LAK on r²SCAN geometries run on amorphous In-Ga-Zn oxide (In:Ga:Zn = 2:1:3), Zn atom (bonded to 4 O; 3.61 Å from the defect) at an O vacancy holding one H (charge +1; as H on metal; the missing O was bonded to 2 In and 2 Zn; nearest metals Zn at 2.0 Å, In at 2.3 Å, In at 2.3 Å, Zn at 3.0 Å and Zn at 3.1 Å) (remark: such values missed their lab check; a learned potential made the glass) finished: ⁶⁷Zn C_Q = 14.0 MHz
transition-state theory on rev-vdW-DF2//r²SCAN+rVV10 run on low-cristobalite SiO2(101) carrying 4.9 single (Q³) SiOH groups per 100 Å², reaction O-Sn(NMe2)3* + H2O2 → O-Sn(NMe2)2(OOH)* + HNMe2 (co-reactant's ligand exchange; following O-H* + Sn(NMe2)4 → O-Sn(NMe2)3* + HNMe2; the grafted Sn is bonded to one O of the surface), 1.63 nm² cell (remark: r2SCAN+rVV10 missed its lab check on barriers; the products lie above the transition state) finished: lg(k/s⁻¹) for passage over the barrier from the adsorbed state at 100 °C = 10.6, lg(k/s⁻¹) for passage over the barrier from the adsorbed state at 200 °C = 10.7, lg(k/s⁻¹) for passage over the barrier from the adsorbed state at 300 °C = 10.7, lg(k/s⁻¹) for passage over the barrier from the adsorbed state at 400 °C = 10.8
rev-vdW-DF2 run on aminated monoclinic HfO2(001), with 3.8 bridging NH2 and 3.8 bridging OH per nm², band of the Hf-N stretch of NH bonded to three Hf (mixed with the bend of NH bonded to three Hf; the higher in wavenumber of 2 such; one mode per cell) at the reacting site after the step N-H* + HfCl4 → N-HfCl3* + HCl, 1.1 nm² cell (remark: not checked against measurements; the product may have lower forms) finished: IR intensity per cell with the field normal to the surface = 8.8 km/mol
harmonic transition-state theory on r²SCAN+rVV10//rev-vdW-DF2 run on the reaction Ru(CH2CHCH2)2(cod)* → Ru(CH2CHCH2)(CH2CCH2)(cod)* + H* on Ru(0001) precovered with 10.1 H per nm², 1.59 nm² cell, cod: 1,5-cyclooctadiene (remark: the same calculation in rev-vdW-DF2 missed its lab check on clean surfaces' barriers; the search may have missed a lower arrangement of the layer; may be too fast, as any rise to the separated fragments isn't counted) finished: log10 of the forward rate constant in s⁻¹ at 200 °C = 5.5, log10 of the forward rate constant in s⁻¹ at 300 °C = 6.8, log10 of the forward rate constant in s⁻¹ at 400 °C = 7.7
HSE06 (partly with r²SCAN force constants) + T-matrix and Boltzmann transport run on wurtzite zinc monoxide in P63mc, Co at the Zn position (CoZn), neutral, 3 unpaired electrons, averaged over directions (remark: the same calculation in r2SCAN missed its lab check; leaves out scattering by the defect's spin or reorientation; the change in the bonds probably reaches beyond the atoms calculated) finished: phononic thermal conductivity at 300 K with 1 × 10¹⁷ defects per cubic centimeter = 54.2 W/m-K, lattice thermal conductivity (LTC) with 1 × 10^18 defects/cm^3 at T = 300 K = 54.1 W/m-K, lattice thermal conductivity κ_l (300 K, 1e19 defects/cm³) = 54.1 W/m-K, lattice thermal conductivity (LTC) with 1 × 10^20 defects/cm^3 at T = 300 K = 53.8 W/m-K, 300 K lattice thermal conductivity at a defect density of 1E21 cm-3 = 51.2 W/m-K
r²SCAN+rVV10 run on β-Si3N4(0001) surface with 6.0 F and 6.0 NH per nm², Al atom (bonded to 3 C, and to F of the surface) of intact adsorbed AlMe3, coverage 0.67 per nm² (remark: at best metastable, as a reacted form is lower) finished: d_Al-C = 1.96 Å, distance from adsorbate Al to the bonded surface F atom = 2.06 Å, height above the topmost non-hydrogen atom of the adsorbate-free surface = 2.0 Å
HSE06 on r²SCAN geometries run on amorphous In-Zn oxide (In:Zn = 1:5), O atom (bonded to 4 Zn at 1.91 to 2.26 Å), defect-free, quenched sample 5 (remark: such values missed their lab check; a learned potential made the glass) finished: C_Q(¹⁷O) = -2.12 MHz
r2SCAN run on cubic yttrium(III) oxide in Ia-3, Cu at the Y position (CuY), charge -2, on the Y site with 6 O at 2.25 to 2.33 Å finished: Y Bader charge (one atom, 4.4 Å from the defect center) = 2.19 e
LAK on r²SCAN geometries run on In2O3 (Ia-3) with F on 1.04% of the O sites (4.8×10²⁰ cm⁻³), periodic array of neutral dopants, at the undoped r2SCAN lattice, no spin-orbit coupling (remark: not checked against measurements) finished: shift of the lowest VBM sublevel (doped − undoped) = -0.138 eV, spectral weight of the lowest sublevel of the split valence band edge = 8 %, energy shift upon doping of the second-lowest component of the split valence band maximum = -0.004 eV, Bloch spectral weight of the second level of the split VBM in order of increasing energy = 90 %
LAK on r²SCAN geometries run on non-crystalline Ga-Zn oxide of metal composition Ga:Zn = 2:1, H on metal at an O vacancy holding two H (charge +2) (remark: such values missed their lab check, which had only other elements; a learned potential made the glass; some sites include a lasting rearrangement of the glass) finished: mean magnitude of the ²H quadrupolar coupling constant C_Q over 8 sites = 0.077 MHz, ²H C_Q magnitude (min. of 8 sites) = 0.059 MHz, ²H C_Q magnitude (max. of 8 sites) = 0.096 MHz, variability (1 SD) in the magnitude of the ²H QCC (C_Q) across 8 sites = 0.013 MHz, ²H quadrupole coupling constant magnitude C_Q averaged over the 4 sites where the ²H bonds to 2 Ga = 0.070 MHz, magnitude of the ²H quadrupole coupling constant C_Q (e²qQ/h), mean of 4 sites bonded to 1 Ga and 1 Zn = 0.084 MHz
r2SCAN run on Co atom inserted into amorphous Y2O3, charge 0, mean over cells' lowest sites (remark: this method missed its lab check; a learned potential made the glass) finished: first-neighbour distance of the Co atom = 1.84 Å
r²SCAN ΔSCF on r²SCAN+rVV10 geometries run on clean Ge(100)-p(2×2) with buckled dimers, C atom (in C2H6N; bonded to 3 H and N; one of 2 alike) of the adsorbed product of the step Ta(NMe2)5 → Ta(NMe2)4* + NMe2*, coverage 0.78 per nm² (remark: not checked against measurements; the product may have lower forms) finished: C 1s core-level shift vs. C bonded to 3 H and N in gas-phase Ta(NMe2)5 = -0.29 eV, initial-state part of the C 1s shift (relative to C bonded to 3 H and N in gaseous Ta(NMe2)5) = 1.25 eV, final-state (screening) part of the C 1s shift (relative to C bonded to 3 H and N in gaseous Ta(NMe2)5) = -1.54 eV